{"formula": "clean ruthenium (0001) surface", "case": "reaction AlMe3 → AlMe2* + Me* (AlMe3 = trimethylaluminium) at a full inhibitor layer of aniline (bound by aniline → C6H6N* + ½ H2; 1.9 per nm²), supercell area 1.57 nm², p_gas = 10 Pa", "xc": "transition-state theory on r²SCAN+rVV10", "remark": "not checked against measurements; the product can fall back, so it assumes a further step that takes 1 s; with estimated vibrations", "log10(net TOF / s⁻¹) at 150 °C, without competing reactions": 4.5, "log10(net TOF / s⁻¹) at 250 °C, without competing reactions": 2.4, "log10(net TOF / s⁻¹) at 350 °C, without competing reactions": -0.3}
{"formula": "amorphous Al2O3 with 7.2 OH per nm²", "case": "reaction [C2H5S]* + Mo(CO)6 → [C2H5S]Mo(CO)5* + CO at a full inhibitor layer of ethanethiol (bound by EtSH + OH* → C2H5S* + H2O; 4.5 per nm²), less one molecule per cell,, 1.11 nm² cell, gas at 10 Pa", "xc": "transition-state theory on HSE06-D3(BJ)//r²SCAN+rVV10", "remark": "not checked against measurements; one patch of a glass that a learned potential made; the slab has a lower form; with estimated vibrations", "log10(net TOF / s⁻¹) at 150 °C, without competing reactions": -7.5, "log10(net TOF / s⁻¹) at 250 °C, without competing reactions": -6.0, "log10(net TOF / s⁻¹) at 350 °C, without competing reactions": -5.0}
{"formula": "a-Si3N4 with 4.3 NH2/nm² and 4.3 NH/nm²", "case": "reaction N-H* + SiH(NMe2)3 → N-Si(NMe2)3* + H2 (SiH(NMe2)3 = tris(dimethylamino)silane), supercell area 1.16 nm², p_gas = 10 Pa", "xc": "transition-state theory on optB88-vdW//r²SCAN+rVV10", "remark": "r2SCAN+rVV10 missed its lab check on sticking probabilities; its edge-sharing tetrahedra may be unusually reactive; one patch of a glass that a learned potential made; the adsorbed and transition states count from slightly different forms of the surface; the slab has a lower form; with estimated vibrations", "log10(net TOF / s⁻¹) at 150 °C, without competing reactions": -13.4, "log10(net TOF / s⁻¹) at 250 °C, without competing reactions": -11.3, "log10(net TOF / s⁻¹) at 350 °C, without competing reactions": -9.9, "log10(net TOF / s⁻¹) at 450 °C, without competing reactions": -8.9}
{"formula": "a-SiO2 with a surface OH coverage of 4.1 per nm²", "case": "reaction Ru(PhEt)(Et-chd) → Ru(PhEt)* + Et-chd (Ru(PhEt)(Et-chd) = (1-ethyl-1,4-cyclohexadiene)(ethylbenzene)ruthenium) at a full inhibitor layer of trimethoxy(propyl)silane (bound by Si(nPr)(OMe)3 + H* → SiC5H13O2* + CH4O; 2.8 per nm²), less one molecule per cell,, supercell area 1.45 nm², p_gas = 10 Pa", "xc": "transition-state theory on HSE06-D3(BJ)//r²SCAN+rVV10", "remark": "not checked against measurements; no saddle was found; one patch of a glass that a learned potential made; the products lie above the transition state; the slab has a lower form; with estimated vibrations", "log10(net TOF / s⁻¹) at 150 °C, without competing reactions": -25.0, "log10(net TOF / s⁻¹) at 250 °C, without competing reactions": -19.4, "log10(net TOF / s⁻¹) at 350 °C, without competing reactions": -15.6}
{"formula": "bare Cu(111)", "case": "reaction TaCl5 → TaCl4* + Cl* at a full inhibitor layer of aniline (bound by aniline → C6H6N* + ½ H2; 5.4 per nm²), less one molecule per cell,, 1.48 nm² cell, gas at 10 Pa", "xc": "transition-state theory on optB88-vdW//r²SCAN+rVV10", "remark": "not checked against measurements; from a constrained structure, not a true saddle; the product can fall back, so it assumes a further step that takes 1 s; the top may be a constrained point on the way into the layer; with estimated vibrations", "log10(net TOF / s⁻¹) at 250 °C, without competing reactions": -30.0, "log10(net TOF / s⁻¹) at 400 °C, without competing reactions": -26.2, "log10(net TOF / s⁻¹) at 550 °C, without competing reactions": -23.7}
{"formula": "a-TiO2 with a surface OH coverage of 4.1 per nm²", "case": "reaction OH* + AcOH → OAc* + H2O (AcOH = acetic acid), supercell area 1.46 nm², p_gas = 10 Pa", "xc": "transition-state theory on optB88-vdW//r²SCAN+rVV10", "remark": "r2SCAN+rVV10 missed its lab check on sticking probabilities; one patch of a glass that a learned potential made", "log10(net TOF / s⁻¹) at 150 °C, without competing reactions": 4.5, "log10(net TOF / s⁻¹) at 250 °C, without competing reactions": 4.5, "log10(net TOF / s⁻¹) at 350 °C, without competing reactions": 4.4, "log10(net TOF / s⁻¹) at 450 °C, without competing reactions": 4.4}
{"formula": "a-HfO2 with a surface OH coverage of 6.7 per nm²", "case": "reaction Hf(NEtMe)4 → HfC12H32N4(H)* (in which the surface's O-H bond parts, with what it took from the surface in brackets; Hf(NEtMe)4 = tetrakis(ethylmethylamido)hafnium) at a full inhibitor layer of (dimethylamino)trimethylsilane (bound by SiMe3(NMe2) + H* → SiC3H9* + C2H7N; 2.5 per nm²), supercell area 1.19 nm², p_gas = 10 Pa", "xc": "transition-state theory on rev-vdW-DF2//r²SCAN+rVV10", "remark": "not checked against measurements; a product has no bond to the surface, and might desorb; an unconfirmed saddle; one patch of a glass that a learned potential made; the product can fall back, so it assumes a further step that takes 1 s; with estimated vibrations", "log10(net TOF / s⁻¹) at 150 °C, without competing reactions": -16.1, "log10(net TOF / s⁻¹) at 250 °C, without competing reactions": -16.9, "log10(net TOF / s⁻¹) at 350 °C, without competing reactions": -17.4}
{"formula": "clean molybdenum (110) surface", "case": "reaction [C2H5O]* + Mo(NtBu)2(NMe2)2 → NMe2* + [C2H5O]Mo(NtBu)2(NMe2) (Mo(NtBu)2(NMe2)2 = bis(tert-butylimido)bis(dimethylamido)molybdenum) at a full inhibitor layer of ethanol (bound by EtOH → C2H5O* + ½ H2; 5.9 per nm²), less one molecule per cell,, supercell area 1.54 nm², p_gas = 10 Pa", "xc": "transition-state theory on rev-vdW-DF2//r²SCAN+rVV10", "remark": "not checked against measurements; a lower path may exist; an unconfirmed saddle; the reference layer relaxed to a lower form; with estimated vibrations", "log10(net TOF / s⁻¹) at 150 °C, without competing reactions": -32.3, "log10(net TOF / s⁻¹) at 250 °C, without competing reactions": -27.4, "log10(net TOF / s⁻¹) at 350 °C, without competing reactions": -24.0}
{"formula": "Si(100) (2×1) reconstructed surface with every dimer atom capped by one H", "case": "reaction Si-H* + Ge2H6 → Si-GeH2(GeH3)* + H2, supercell area 1.18 nm², p_gas = 10 Pa", "xc": "transition-state theory on ωB97M-V//r²SCAN+rVV10", "remark": "r2SCAN+rVV10 missed its lab check on sticking probabilities; an upper limit; with estimated vibrations", "log10(net TOF / s⁻¹) at 150 °C, without competing reactions": -27.4, "log10(net TOF / s⁻¹) at 250 °C, without competing reactions": -21.9, "log10(net TOF / s⁻¹) at 350 °C, without competing reactions": -18.2, "log10(net TOF / s⁻¹) at 450 °C, without competing reactions": -15.5}
{"formula": "a-MoO3 with 4.1 OH/nm² (Mo native oxide model)", "case": "reaction O-H* + MoO2Cl2 → O-MoO2Cl* + HCl at a full inhibitor layer of 3-hexyne (bound by hexyne + H* → C6H11*; 2.7 per nm²), supercell area 1.46 nm², p_gas = 10 Pa", "xc": "transition-state theory on rev-vdW-DF2//r²SCAN+rVV10", "remark": "not checked against measurements; from a constrained structure, not a true saddle; one patch of a glass that a learned potential made; the products lie above the transition state; the separated products may be too high; with estimated vibrations", "log10(net TOF / s⁻¹) at 250 °C, without competing reactions": -3.7, "log10(net TOF / s⁻¹) at 400 °C, without competing reactions": -3.0, "log10(net TOF / s⁻¹) at 550 °C, without competing reactions": -2.6}
{"formula": "clean tungsten (110) surface", "case": "reaction Mo(NMe2)4 → C8H23MoN4* + H* (by C-H scission; Mo(NMe2)4 = tetrakis(dimethylamido)molybdenum) at a full inhibitor layer of acetic acid (bound by AcOH → C2H3O2* + ½ H2; 7.4 per nm²), less one molecule per cell,, supercell area 1.48 nm², p_gas = 10 Pa", "xc": "transition-state theory on optB88-vdW//r²SCAN+rVV10", "remark": "not checked against measurements; a product has no bond to the surface, and might desorb; an unconfirmed saddle; the inhibitors move aside, over an unknown barrier; with estimated vibrations", "log10(net TOF / s⁻¹) at 150 °C, without competing reactions": -25.3, "log10(net TOF / s⁻¹) at 250 °C, without competing reactions": -21.7, "log10(net TOF / s⁻¹) at 350 °C, without competing reactions": -19.2}
{"formula": "TiN (100), bare", "case": "reaction RuCp2 → C10H9Ru* + H* (by C-H scission, on the surface's metal atoms; RuCp2 = bis(cyclopentadienyl)ruthenium) at a full inhibitor layer of butanethiol (bound by BuSH → C4H9S* + ½ H2; 5.6 per nm²), supercell area 1.78 nm², p_gas = 10 Pa", "xc": "transition-state theory on rev-vdW-DF2//r²SCAN+rVV10", "remark": "not checked against measurements; from a constrained structure, not a true saddle; the final products' energy is unknown; the inhibitors move aside, over an unknown barrier; the reference layer relaxed to a lower form; with estimated vibrations", "log10(net TOF / s⁻¹) at 150 °C, without competing reactions": -66.4, "log10(net TOF / s⁻¹) at 250 °C, without competing reactions": -53.7, "log10(net TOF / s⁻¹) at 350 °C, without competing reactions": -45.0}
{"formula": "clean C54-TiSi2(001) surface", "case": "reaction HfCl4 → HfCl4* (between the inhibitors) at a full inhibitor layer of bis(dimethylamino)dimethylsilane (bound by SiMe2(NMe2)2 → SiC4H12N* + C2H6N*; 1.3 per nm²), supercell area 1.57 nm², p_gas = 10 Pa", "xc": "transition-state theory on r²SCAN+rVV10", "remark": "not checked against measurements; from a constrained structure, not a true saddle; the slab has a lower form; the top may be a constrained point on the way into the layer; with estimated vibrations", "log10(net TOF / s⁻¹) at 150 °C, without competing reactions": 2.8, "log10(net TOF / s⁻¹) at 250 °C, without competing reactions": 2.2, "log10(net TOF / s⁻¹) at 350 °C, without competing reactions": 1.8}
{"formula": "4H-SiC(0001):H (one Si–H bond per topmost Si)", "case": "reaction Mo(CO)6 → Mo(CO)5* + CO, supercell area 0.98 nm², p_gas = 10 Pa", "xc": "transition-state theory on HSE06-D3(BJ)//r²SCAN+rVV10", "remark": "r2SCAN+rVV10 missed its lab check on sticking probabilities; on the hexagonally stacked one of this polytype's two terraces; the saddle may be that of another motion", "log10(net TOF / s⁻¹) at 150 °C, without competing reactions": -11.8, "log10(net TOF / s⁻¹) at 250 °C, without competing reactions": -9.3, "log10(net TOF / s⁻¹) at 350 °C, without competing reactions": -7.6, "log10(net TOF / s⁻¹) at 450 °C, without competing reactions": -6.3}
{"formula": "hydroxylated (-111) surface of monoclinic ZrO2, with 4.5 bridging OH groups per nm²", "case": "reaction Ru(tmm)(CO)3 → Ru(tmm)(CO)2* + CO (Ru(tmm)(CO)3 = tricarbonyl(trimethylenemethane)ruthenium) at a full inhibitor layer of (dimethylamino)trimethylsilane (bound by SiMe3(NMe2) + H* → SiC3H9* + C2H7N; 3.0 per nm²), supercell area 1.33 nm², p_gas = 10 Pa", "xc": "transition-state theory on rev-vdW-DF2//r²SCAN+rVV10", "remark": "not checked against measurements; from a constrained structure, not a true saddle; the final products' energy is unknown; with estimated vibrations", "log10(net TOF / s⁻¹) at 150 °C, without competing reactions": -47.3, "log10(net TOF / s⁻¹) at 250 °C, without competing reactions": -38.4, "log10(net TOF / s⁻¹) at 350 °C, without competing reactions": -32.4}
{"formula": "a-Ta2O5 with a surface OH coverage of 4.7 per nm²", "case": "reaction Ru(tmm)(CO)3 → Ru(tmm)(CO)2* + CO (Ru(tmm)(CO)3 = tricarbonyl(trimethylenemethane)ruthenium) at a full inhibitor layer of aniline (bound by aniline + OH* → C6H6N* + H2O; 3.9 per nm²), supercell area 1.27 nm², p_gas = 10 Pa", "xc": "transition-state theory on r²SCAN+rVV10", "remark": "not checked against measurements; from a constrained structure, not a true saddle; one patch of a glass that a learned potential made; the final products' energy is unknown; the slab has a lower form; with estimated vibrations", "log10(net TOF / s⁻¹) at 150 °C, without competing reactions": -43.2, "log10(net TOF / s⁻¹) at 250 °C, without competing reactions": -35.1, "log10(net TOF / s⁻¹) at 350 °C, without competing reactions": -29.6}